At the GW (G0W0@PBEsol) level, InAl2PAs2 (space group I-4m2) (2 GPa) shows a calculated band gap of 1.9 eV.